With r2SCAN meta-GGA, we obtain for antipolar orthorhombic (Pbca) ZrO2 with Sr on 3.12% of the cation sites and compensating vacancies on 1.56% of the O sites (clamped to the polar phase's (001) plane at +2% biaxial strain, in its own lowest orientation, one quasi-random Zr31SrO63 cell) (remark: not checked against measurements) an energy relative to the polar Pca21 film of -19.3 meV per formula unit. Calculations on the tetragonal polymorph of HfO₂ (P42/nmc) (pinned to the (011) surface mesh of the polar phase at +3% biaxial strain, own lowest-energy film orientation) with r2SCAN+rVV10 (remark: this method missed its lab check; the tetragonal cell is distorted, and is tetragonal only on average) yield an energy relative to the polar Pca21 film of 54.7 meV per formula unit. Calculations on the antipolar Pbca phase of ZrO₂ with Mg substituted on 3.12% of the cation sites and 1.56% of the O sites vacant for charge compensation (coherent with the (001) plane of the polar phase at -3% biaxial strain, in its own most stable orientation, one SQS supercell (Zr₃₁MgO₆₃)) with r2SCAN meta-GGA (remark: not checked against measurements) yield an energy relative to the polar Pca21 film of -76.5 meV per formula unit. With r2SCAN+rVV10, we obtain for Hf₀.₅Zr₀.₅O₂:Sc (6.25 cat%) in the monoclinic P21/c phase with compensating V_O on 1.56% of sites (coherent with the (111) plane of the polar phase at +3% biaxial strain, in its own most stable orientation, one SQS supercell (Hf₁₅Zr₁₅Sc₂O₆₃)) (remark: not checked against measurements) an energy relative to the polar Pca21 film of -44.1 meV per formula unit. Calculations on HfO₂:Mg (3.12 cat%) in the monoclinic P21/c phase with compensating V_O on 1.56% of sites (coherent with the (111) plane of the polar phase at -2% biaxial strain, in its own most stable orientation, one SQS supercell (Hf₃₁MgO₆₃)) with DFT-LDA (remark: not checked against measurements; the monoclinic phase is strongly distorted) yield an energy relative to the polar Pca21 film of 19.6 meV per formula unit. Calculations on Hf₀.₅Zr₀.₅O₂:Al (6.25 cat%) in the monoclinic P21/c phase with compensating V_O on 1.56% of sites (coherent with the (111) plane of the polar phase at +2% biaxial strain, in its own most stable orientation, one SQS supercell (Hf₁₅Zr₁₅Al₂O₆₃)) with r2SCAN+rVV10 (remark: not checked against measurements) yield an energy relative to the polar Pca21 film of 7.8 meV per formula unit. With r2SCAN+rVV10, we obtain for monoclinic (P21/c) HfO2 with Ce on 6.25% of the cation sites (clamped to the polar phase's (111) plane at +2% biaxial strain, in its own lowest orientation, one quasi-random Hf30Ce2O64 cell) (remark: not checked against measurements) an energy relative to the polar Pca21 film of -5.2 meV per formula unit. With GGA-PBEsol, we obtain for polar Pca2₁ HfO₂ containing Al on 6.25% of cation sites together with compensating O-site vacancies on 1.56% of O sites (coherent with the (111) plane of the polar phase at -1% biaxial strain, in its own most stable orientation, one SQS supercell (Hf₃₀Al₂O₆₃)) (remark: not checked against measurements) an energy relative to the polar Pca21 film of 0.0 meV per formula unit. With r2SCAN+rVV10, we obtain for Ge-doped t-ZrO₂ (P42/nmc, 6.25% Ge on cation sites) (coherent with the (001) plane of the polar phase at -3% biaxial strain, in its own most stable orientation, one SQS supercell (Zr₃₀Ge₂O₆₄)) (remark: this method missed its lab check) an energy relative to the polar Pca21 film of -48.8 meV per formula unit. Calculations on the tetragonal (P42/nmc) phase of ZrO₂ doped with Y on 6.25% of cation sites, with 1.56% of the O sites vacant for charge compensation (coherent with the (111) plane of the polar phase at -1% biaxial strain, in its own most stable orientation, one SQS supercell (Zr₃₀Y₂O₆₃)) with DFT-LDA (remark: the same calculation in r2SCAN+rVV10 missed its lab check) yield an energy relative to the polar Pca21 film of -25.7 meV per formula unit. With r2SCAN meta-GGA, we obtain for the noncentrosymmetric orthorhombic Pca2₁ polymorph of Hf₀.₅Zr₀.₅O₂ (coherent with the (111) plane of the polar phase at -1% biaxial strain, in its own most stable orientation, one SQS supercell (Hf₁₆Zr₁₆O₆₄)) (remark: not checked against measurements) an energy relative to the polar Pca21 film of 0.0 meV per formula unit. With r2SCAN+rVV10, we obtain for antipolar orthorhombic (Pbca) Hf₀.₅Zr₀.₅O₂ doped with 6.25 cat.% Si (coherent with the (111) plane of the polar phase at -2% biaxial strain, in its own most stable orientation, one SQS supercell (Hf₁₅Zr₁₅Si₂O₆₄)) (remark: not checked against measurements) an energy relative to the polar Pca21 film of 4.5 meV per formula unit. With GGA-PBEsol, we obtain for ZrO₂:Al (6.25 cat%) in the monoclinic P21/c phase with compensating V_O on 1.56% of sites (coherent with the (001) plane of the polar phase at 0% biaxial strain, in its own most stable orientation, one SQS supercell (Zr₃₀Al₂O₆₃)) (remark: not checked against measurements) an energy relative to the polar Pca21 film of -36.5 meV per formula unit. Calculations on the antipolar Pbca phase of ZrO₂ (pinned to the (111) surface mesh of the polar phase at +1% biaxial strain, own lowest-energy film orientation) with r2SCAN meta-GGA (remark: not checked against measurements) yield an energy relative to the polar Pca21 film of -3.9 meV per formula unit. Calculations on the antipolar Pbca phase of HfO₂ with Sr substituted on 3.12% of the cation sites and 1.56% of the O sites vacant for charge compensation (coherent with the (001) plane of the polar phase at 0% biaxial strain, in its own most stable orientation, one SQS supercell (Hf₃₁SrO₆₃)) with HSE06 on r2SCAN+rVV10 geometries (remark: not checked against measurements) yield an energy relative to the polar Pca21 film of -15.6 meV per formula unit. With HSE06 on r2SCAN+rVV10 geometries, we obtain for polar orthorhombic (Pca21) Hf0.5Zr0.5O2 with Y on 6.25% of the cation sites and compensating vacancies on 1.56% of the O sites (clamped to the polar phase's (001) plane at +1% biaxial strain, in its own lowest orientation, one quasi-random Hf15Zr15Y2O63 cell) (remark: not checked against measurements) an energy relative to the polar Pca21 film of -4.4 meV per formula unit. With HSE06 on r2SCAN+rVV10 geometries, we obtain for germanium-doped Hf₀.₅Zr₀.₅O₂, monoclinic P21/c polymorph, 6.25% cation-site doping (coherent with the (001) plane of the polar phase at 0% biaxial strain, in its own most stable orientation, one SQS supercell (Hf₁₅Zr₁₅Ge₂O₆₄)) (remark: not checked against measurements) an energy relative to the polar Pca21 film of -34.4 meV per formula unit. Calculations on the antipolar Pbca phase of ZrO₂ with Ca substituted on 3.12% of the cation sites and 1.56% of the O sites vacant for charge compensation (coherent with the (111) plane of the polar phase at -1% biaxial strain, in its own most stable orientation, one SQS supercell (Zr₃₁CaO₆₃)) with r2SCAN+rVV10 (remark: not checked against measurements) yield an energy relative to the polar Pca21 film of -15.4 meV per formula unit. With r2SCAN+rVV10, we obtain for the tetragonal (P42/nmc) phase of ZrO₂ doped with Sc on 6.25% of cation sites, with 1.56% of the O sites vacant for charge compensation (coherent with the (001) plane of the polar phase at -2% biaxial strain, in its own most stable orientation, one SQS supercell (Zr₃₀Sc₂O₆₃)) (remark: this method missed its lab check) an energy relative to the polar Pca21 film of -1.3 meV per formula unit. Calculations on Si-doped t-HfO₂ (P42/nmc, 6.25% Si on cation sites) (coherent with the (111) plane of the polar phase at +1% biaxial strain, in its own most stable orientation, one SQS supercell (Hf₃₀Si₂O₆₄)) with r2SCAN+rVV10 (remark: this method missed its lab check; the tetragonal cell is distorted, and is tetragonal only on average) yield an energy relative to the polar Pca21 film of -16.9 meV per formula unit. With r2SCAN meta-GGA, we obtain for monoclinic (P21/c) Hf0.5Zr0.5O2 with Mg on 3.12% of the cation sites and compensating vacancies on 1.56% of the O sites (clamped to the polar phase's (001) plane at -2% biaxial strain, in its own lowest orientation, one quasi-random Zr16Hf15MgO63 cell) (remark: not checked against measurements) an energy relative to the polar Pca21 film of -41.9 meV per formula unit. With r2SCAN meta-GGA, we obtain for the antipolar Pbca phase of Hf₀.₅Zr₀.₅O₂ with Ca substituted on 3.12% of the cation sites and 1.56% of the O sites vacant for charge compensation (coherent with the (001) plane of the polar phase at -1% biaxial strain, in its own most stable orientation, one SQS supercell (Zr₁₆Hf₁₅CaO₆₃)) (remark: not checked against measurements) an energy relative to the polar Pca21 film of -16.8 meV per formula unit. With r2SCAN meta-GGA, we obtain for polar Pca2₁ HfO₂ containing Ba on 3.12% of cation sites together with compensating O-site vacancies on 1.56% of O sites (coherent with the (001) plane of the polar phase at -2% biaxial strain, in its own most stable orientation, one SQS supercell (Hf₃₁BaO₆₃)) (remark: not checked against measurements) an energy relative to the polar Pca21 film of -22.2 meV per formula unit. With GGA-PBEsol, we obtain for polar Pca2₁ Hf₀.₅Zr₀.₅O₂ containing La on 6.25% of cation sites together with compensating O-site vacancies on 1.56% of O sites (coherent with the (111) plane of the polar phase at -3% biaxial strain, in its own most stable orientation, one SQS supercell (Hf₁₅Zr₁₅La₂O₆₃)) (remark: not checked against measurements) an energy relative to the polar Pca21 film of -1.3 meV per formula unit. With GGA-PBEsol, we obtain for polar Pca2₁ ZrO₂ containing Ba on 3.12% of cation sites together with compensating O-site vacancies on 1.56% of O sites (coherent with the (111) plane of the polar phase at +3% biaxial strain, in its own most stable orientation, one SQS supercell (Zr₃₁BaO₆₃)) (remark: not checked against measurements) an energy relative to the polar Pca21 film of 0.0 meV per formula unit. Calculations on Ce-doped t-Hf₀.₅Zr₀.₅O₂ (P42/nmc, 6.25% Ce on cation sites) (coherent with the (001) plane of the polar phase at -3% biaxial strain, in its own most stable orientation, one SQS supercell (Hf₁₅Zr₁₅Ce₂O₆₄)) with DFT-LDA (remark: the same calculation in r2SCAN+rVV10 missed its lab check) yield an energy relative to the polar Pca21 film of -14.1 meV per formula unit. Calculations on antipolar orthorhombic (Pbca) ZrO₂ doped with 6.25 cat.% Ti (coherent with the (111) plane of the polar phase at -2% biaxial strain, in its own most stable orientation, one SQS supercell (Zr₃₀Ti₂O₆₄)) with HSE06 on r2SCAN+rVV10 geometries (remark: not checked against measurements) yield an energy relative to the polar Pca21 film of -14.3 meV per formula unit. With HSE06 on r2SCAN+rVV10 geometries, we obtain for polar orthorhombic (Pca21) Hf0.5Zr0.5O2 with Gd on 6.25% of the cation sites and compensating vacancies on 1.56% of the O sites (clamped to the polar phase's (111) plane at +1% biaxial strain, in its own lowest orientation, one quasi-random Hf15Zr15Gd2O63 cell) (remark: not checked against measurements) an energy relative to the polar Pca21 film of 0.0 meV per formula unit. Calculations on tetragonal (P42/nmc) Hf0.5Zr0.5O2 with Ti on 6.25% of the cation sites (clamped to the polar phase's (111) plane at 0% biaxial strain, in its own lowest orientation, one quasi-random Hf15Zr15Ti2O64 cell) with GGA-PBEsol (remark: the same calculation in r2SCAN+rVV10 missed its lab check) yield an energy relative to the polar Pca21 film of 36.3 meV per formula unit. With DFT-LDA, we obtain for HfO₂, orthorhombic Pbca, antipolar, V_O site fraction 1.56%, uncompensated (lattice-matched to the (111) plane of the polar phase at +2% biaxial strain, in its own lowest-energy orientation, Hf₃₂O₆₃ supercell) (remark: not checked against measurements) an energy relative to the polar Pca21 film of -10.5 meV per formula unit. With r2SCAN+rVV10, we obtain for Hf₀.₅Zr₀.₅O₂, orthorhombic Pbca, antipolar, V_O site fraction 1.56%, uncompensated (coherent with the (001) plane of the polar phase at -2% biaxial strain, in its own most stable orientation, one SQS supercell (Hf₁₆Zr₁₆O₆₃)) (remark: not checked against measurements) an energy relative to the polar Pca21 film of -46.5 meV per formula unit.